DFT results

α-cristobalite SiO2(101) with 4.9 single silanols per nm², N atom (in a molecule with no bond to the surface; bonded to H and 2 C; accepting an H bond from O) of intact adsorbed HNMe2, coverage 0.61 per nm² | PBEsol ΔSCF on r²SCAN+rVV10 geometries (remark: its lab check passed, but had no case like this) | BE(N 1s) relative to E_vac of the surface prior to adsorption (single-line experimental calibration): 405.29 eV
β-Si3N4(0001) with 6.0 OH and 6.0 NH per nm², N atom (in C8H25HfN4; bonded to 2 C and Hf; one of 3 alike) of reacted Hf(NMe2)4 (turned into C8H25HfN4 (with H from the slab, on O)), coverage 0.67 per nm² | PBEsol ΔSCF on r²SCAN+rVV10 geometries (remark: its lab check passed, but had no case like this; the surface is metastable, as it has a lower form; other products may be lower) | BE(N 1s) relative to E_vac of the surface prior to adsorption (single-line experimental calibration): 403.00 eV | N 1s binding energy shift relative to the substrate peak: 0.09 eV